DFT results

Compound & Space group & System & Method & Result \\
\hline
chalcopyrite magnesium germanium arsenide & - & (100) face & DFT-r2SCAN & γ$_{surf}$ 0.79 J/m^2 \\
Ga3Te & R-3m & (01-12) surface & r2SCAN+rVV10 & γ$_{surf}$ 0.44 J/m^2 \\
monoclinic ordered AgInTe$_{0.5}$Se$_{1.5}$ & C2, #5 & - & DFT-r2SCAN & a-axis lattice thermal conductivity at 300 K (r2SCAN, phonon BTE) 1.01 W m-1 K-1; lattice thermal conductivity along the b axis at 300 K (BTE, r2SCAN) 0.88 W m-1 K-1; phonon thermal conductivity along the c axis at 300 K from r2SCAN Boltzmann transport calculations 1.00 W m-1 K-1; mean free path above which phonons carry half of the heat at 300 K (Boltzmann transport, r²SCAN) 38.6 nm; lattice contribution to the thermal conductivity at 300 K (directional average, single isotope per element, r2SCAN + BTE) 0.96 W m-1 K-1; relative weight of four-phonon processes in the scattering of heat-conducting phonons at 300 K (r2SCAN Boltzmann transport) 32.6 % \\
hexagonal Ge3 Y5 & P6$_3$/mcm, #193 & - & DFT-r2SCAN & ratio of the two largest principal plasma energies (smaller/larger) 0.93; flat-surface absorptance averaged over the solar spectrum 53 %; daylight transmittance at a film thickness of 10 nm 28.3 %; localized surface plasmon resonance quality factor −ε$_1$/ε$_2$ at 555 nm 0.00; reflectance R at λ = 555 nm 45 %; reflectivity difference ΔR between polarisations at λ = 555 nm 3 points \\
hexagonal Ga2 I1 Sr2 & P6$_3$/mmc, #194 & - & rev-vdW-DF2 & calculated density 4.82 g/cc; signed distance to the hull of all other phases (positive above) -51 meV atom⁻¹; electronic density of states at the Fermi level N(E$_F$) 0.33 per eV per atom \\
LaCoGe2 & Cmcm & - & DFT-r2SCAN & mean atomic volume 19.4 Å3/atom \\
MgRh6GeAs3 & P-6m2 & - & r2SCAN+rVV10 & mean atomic volume 15.0 Å3/atom \\
orthorhombic Co2 Ga3 Y1 & Cmcm, #63 & wavelength: 633, thickness: 10 & DFT-r2SCAN & minimum ħω_p over polarizations 2.64 eV; ratio of the two largest principal plasma energies (smaller/larger) 0.95; reflectance R at λ = 633 nm 49 %; localized surface plasmon resonance quality factor −ε$_1$/ε$_2$ at 633 nm 0.00; lightness L* 74; colour coordinate a* 1 \\